Computed values

According to r²SCAN, triclinic Co2Ru2Ir5 (P-1) has a net spin moment of 0.00 μB per atom.
At the r²SCAN level, cubic VCrFeGe (F-43m) shows a net spin moment of 0.25 μB per atom.
According to r²SCAN, hexagonal MoFeP2 (P63/mmc) has a net spin moment of 0.00 μB per atom.
According to r²SCAN+U, Na3Cu(CO3)(PO4) (P21/m) has a net spin moment of 0.00 μB per atom.
At the r²SCAN level, monoclinic Ce2TaS6 (P21/c) shows a net spin moment of 0.11 μB per atom.
According to r²SCAN+rVV10, tetragonal CaLaN (P4/nmm) has a net spin moment of 0.12 μB per atom.
According to r²SCAN+U+rVV10, monoclinic GeV2Br6 (C2/m) has a net spin moment of 0.00 μB per atom.
At the r²SCAN+U level, K2InCrF6 (Pmmn) shows a net spin moment of 0.30 μB per atom.
According to r²SCAN+U, rhombohedral Li8MnO6 (R-3) has a net spin moment of 0.20 μB per atom.
At the r²SCAN level, SrCaMnS3 (Pnma) shows a net spin moment of 0.00 μB per atom.
At the r²SCAN+U level, tetragonal iron(II) niobate (P42/mnm) shows a net spin moment of 0.00 μB per atom.
According to r²SCAN+U, triclinic CoAm2O4 (P-1) has a net spin moment of 1.34 μB per atom.
At the r²SCAN+rVV10 level, monoclinic RaAgAmS3 (C2/m) shows a net spin moment of 1.00 μB per atom.
According to r²SCAN+U, monoclinic UMo5O16 has a net spin moment of 0.00 μB per atom.
At the r²SCAN level, trigonal KNaRhF6 (P312) shows a net spin moment of 0.00 μB per atom.
At the r²SCAN+rVV10 level, FrOsCl6 (C2/c) shows a net spin moment of 0.00 μB per atom.
According to r²SCAN, monoclinic Cs3Yb(SO4)3 (Cc) has a net spin moment of 0.00 μB per atom.
According to r²SCAN+U, Sr2CuRuO6 (I4/m) has a net spin moment of 0.10 μB per atom.
According to r²SCAN, trigonal BaScIrO6 (P312) has a net spin moment of 0.00 μB per atom.
At the r²SCAN+rVV10 level, orthorhombic BaMn2Se3 (Cmcm) shows a net spin moment of 0.00 μB per atom.
According to r²SCAN+rVV10, Na3Ce3InS8 (R-3m) has a net spin moment of 0.00 μB per atom.
According to r²SCAN+U, VSiO3 (C2/c) has a net spin moment of 0.00 μB per atom.
According to r²SCAN, orthorhombic FePd5Pt6 (Immm) has a net spin moment of 0.58 μB per atom.
At the r²SCAN level, orthorhombic FeNi14Ir (Amm2) shows a net spin moment of 0.87 μB per atom.
At the r²SCAN+U level, cubic Sr2FeHfO6 (Fm-3m) shows a net spin moment of 0.00 μB per atom.
According to r²SCAN, tetragonal CrCu3Au12 (P4/mmm) has a net spin moment of 0.28 μB per atom.
According to r²SCAN, monoclinic PbMnPaO6 (C2) has a net spin moment of 0.00 μB per atom.
At the r²SCAN+U level, monoclinic NaLiNi(PO4)F (P21/c) shows a net spin moment of 0.22 μB per atom.
At the r²SCAN level, K2FeC4O4 (Fddd) shows a net spin moment of 0.00 μB per atom.
According to r²SCAN+rVV10, monoclinic K2Ni(C4O2S2)2·2H2O (P21/c) has a net spin moment of 0.00 μB per atom.
According to r²SCAN, hexagonal Cr4GaC2S (P-6m2) has a net spin moment of 0.00 μB per atom.
At the r²SCAN+U level, monoclinic AcNbVO6 (C2) shows a net spin moment of 0.11 μB per atom.